Simulation summary

We ran DFT (PBE) on Ti replacing Fe (Ti_Fe) in FeBi2ScO6 [R3] (substituted fraction x = 1/4) and found that its lattice constant a is 5.725 Å, its lattice constant c is 14.39 Å, its mean distance from the doped site to its 6 nearest neighbours is 2.018 Å and its change in volume per atom is 0.273 %.